Calculated properties

SiO2(101) (α-cristobalite, 4.9 single silanols/nm²), band of the O-H stretch of weakly hydrogen-bonded OH bonded to Si (one mode per cell) at the reacting site before the step O-MoOCl3* + H2S → O-MoOCl2(SH)* + HCl (earlier: MoOCl4 binds at O-H and loses Cl as HCl), cell area 1.6 nm² by r2SCAN+rVV10 (remark: such values missed their lab check in r2SCAN+rVV10) → harmonic vibrational frequency 3792 cm⁻¹, harmonic frequency of the deuterated isotopologue (D replacing H) 2761 cm⁻¹